DFT results

Formula  System  Method  Remark  Result
V_O(2H) in amorphous InGaZnO<sub>4</sub> obtained with a 270 K/ps quench  mean of the values at the individual sites  DD-PBE0 + transition-state theory with r2SCAN prefactors  a learned potential made the glass; not checked against measurements; in r2SCAN it would probably ionise first at some sites; a larger cell would probably lower r2SCAN's barrier at some sites  log10 of the lowest-barrier hop's rate per second (charge 0, from two H on metals to H2, at 100 °C) -8.6; log10 of the lowest-barrier hop's rate per second (charge 0, from two H on metals to H2, at 250 °C) -2.2; log10 of the lowest-barrier hop's rate per second (charge 0, from two H on metals to H2, at 400 °C) 1.3
H interstitial in amorphous In-Ga-Zn-O (In:Ga:Zn = 1:1:2)  mean of the values at the individual sites  HISS + transition-state theory with r2SCAN prefactors  a learned potential made the glass; not checked against measurements; in r2SCAN it would probably ionise first at some sites  log10 of the lowest-barrier hop's rate per second (charge -1, H moves among the metals, at 100 °C) 1.7